## BaAg2Rb2Cl6 in C2/m, no. 12
r2SCAN+rVV10 shifted to the HSE06 gap results
refractive index at 589 nm at 4° to the c axis: 1.68
refractive index n along [010] at λ = 589 nm: 1.68
n(589 nm) nearly ⊥ bc: 1.74